Computed values

A Ca substitutional on Cd in cubic CdS in F4̄3m, cubic was studied in DD-RSH-CAM, where its distance between Ca and its nearest neighbor S in the +2 charge state equals 2.60 Å and its off-center distance of the Ca dopant, charge state +2 equals 0.71 Å.